HSE06@PBE run on SnGe2SiO8 [C2] finished: computed direct band gap = 4.619 eV
PET-OMat-S (machine-learned potential) run on VTaC [P3m1] finished: isotropic shear modulus μ (Hill approximation) = 93.35 GPa, modulus of elasticity (Hill average) = 245.5 GPa, elastic stiffness constant C11 = 406.1 GPa, elastic stiffness constant C12 = 127.2 GPa, elastic stiffness constant C13 = 131.1 GPa, elastic stiffness constant C33 = 397.0 GPa